Simulation summary

We ran PET-MAD-S 1.6 (machine-learned potential) on Al5As3Sb2 [Cm, No. 8] and found that its E_f is -0.45 eV atom⁻¹.